Simulation summary

DFT-r2SCAN gives PuOF (P4/nmm) a magnetic moment of 0.00 μB/atom.
DFT-r2SCAN gives InGd2CaN (P4/mmm, #123) a magnetic moment of 0.00 μB/atom.
DFT-r2SCAN predicts that GaMnY (P-62m, #189) (remark: the magnetic order is undecided) has a magnetic moment of 0.00 μB/atom.
DFT-PBE gives BiSrK (F-43m, #216) a magnetic moment of 0.00 μB/atom.
r2SCAN+U predicts that In3Ni2Li3O8 (C2, #5) has a magnetic moment of 0.00 μB/atom.
DFT-r2SCAN gives GaNi6Ti (P4/mmm, #123) (remark: the magnetic order is undecided) a magnetic moment of 0.07 μB/atom.
r2SCAN+rVV10 predicts that Os2Sb3AsTe2 (P-1, #2) has a magnetic moment of 0.00 μB/atom.
r2SCAN+U predicts that VCaO3 (P21/c, #14) has a magnetic moment of 0.20 μB/atom.
DFT-r2SCAN predicts that NiZrC2 (P4/nmm, #129) has a magnetic moment of 0.00 μB/atom.
r2SCANh predicts that BaSbO3 (R-3, #148) has a magnetic moment of 0.00 μB/atom.
r2SCAN+U gives Pa2CeO7 (R-3m, #166) a magnetic moment of 0.00 μB/atom.
DFT-r2SCAN gives GaKGe (P-6m2, #187) a magnetic moment of 0.00 μB/atom.